BaTi4O9 (BT4) in #59, O 1s XPS peak, reference: IrO2, in space group 136 by r2SCAN → binding energy from the valence band top 527.61 eV, binding energy shift -2.39 eV, initial state part of the shift -3.54 eV, screening part of the shift 1.16 eV
ZrMo2O8 in Pmn21, Mo 3d5/2 core level by HSE06 → binding energy from the valence band top 228.20 eV